Compound & Case & Method & Remark & log10 of the effective defect diffusivity in cm²/s at 100 °C, Fermi level at the conduction band minimum, including trapping at charge 0 & log10 of the effective defect diffusivity in cm²/s at 200 °C, Fermi level at the conduction band minimum, including trapping at charge 0 & log10 of the effective defect diffusivity in cm²/s at 300 °C, Fermi level at the conduction band minimum, including trapping at charge 0 & log10 of the effective defect diffusivity in cm²/s at 400 °C, Fermi level at the conduction band minimum, including trapping at charge 0 \\
\hline
O vacancy in low-density a-InGaZnO4 (density 5.24 g/cm³) & independent structural model 5 with 168 atoms & DD-PBE0 + transition-state theory with r²SCAN prefactors & a learned potential made the glass; not checked against measurements; corrected for the glass's own relaxation & -36.9 & -29.0 & -23.9 & -20.3 \\